DFT results

We ran DFT (PBEsol) on the (100) surface plane of Ag$_2$AlBSe$_4$ (space group I$\bar{4}$) (5.8 Å thin film) and found that its γ$_{surf}$ is 0.59 J m⁻².

We ran DFT (r2SCAN) on As replacing Sn in cubic antiperovskite Sr$_3$SnO (substituted fraction x = 1/7) and found that its lattice parameter a is 5.125 Å, its average of the 12 shortest interatomic distances from the doping site is 3.622 Å and its change in cell volume per atom is -1.220 %.